Crystal, Case, Theory, min. O-Zr bond distance [Å], Largest bonded O–Zr distance [Å]
"hydroxylated monoclinic ZrO2(-111), with 2.3 terminal OH, 2.3 bridging OH and 2.3 H2O per nm²", surface O atom (bonded to 3 Zr; 1.7 Å below the surface's top heavy atom; one of 6 alike), r2SCAN+rVV10, 2.17, 2.19